Computed values

hybrid DFT (HSE06) gives cubic ScPd₂Sb (Fm3̄m, cubic) a lowest optical phonon at the zone centre (negative if imaginary) of 84.27 cm⁻¹.
MACE-MPA-0 (machine-learned potential) predicts that rhombohedral FePtO₃ (R3̄, rhombohedral) (remark: not the ground state) has a lowest optical phonon at the zone centre (negative if imaginary) of 112.3 cm⁻¹.